formula  symmetry  case  functional  remark  CBM effective mass [m₀]
Bi2Te2Se  -  sheet, +1% biaxial strain in its plane  DFT-LDA  -  0.09
trisulfur dichloride  #14  -  r2SCAN+D3(BJ)  doubtful  0.94
lithium metaarsenate  #167  (0001) plane strained biaxially by +1.5%  GGA-PBEsol  -  0.42
RbKCa$_{2}$F$_{6}$  #225  +3% axial strain along [001] at fixed cross-section  GGA-PBE  -  0.55
GaB4N3As2  Cm  -  DFT-LDA  doubtful  0.53
PbMgSSe  #156  -  DFT-LDA  -  0.41
Zn$_{2}$SSe  #156  +1.6% biaxial strain in (0001), no Poisson relaxation  r²SCAN  -  0.16
In$_{3}$ScO$_{6}$  #146  -  RPBE  -  0.27